First-principles data

When the (010) Ca2ZrS4 surface [Pbam, No. 55] is calculated with r2SCAN+rVV10, the surface formation energy is 0.8 J m⁻².
When the (021) Cs2Cu2TiTe4 surface [C222, No. 21] is calculated with r²SCAN, the surface formation energy is 0.3 J m⁻².
When the (111) surface of Rb2K3Ag4TbCu4F32 [P4] is calculated with r²SCAN, the surface formation energy is 0.3 J m⁻².
When the (102) surface of NbV5Hg2 [P-4m2] is calculated with r²SCAN, the surface formation energy is 2.0 J m⁻².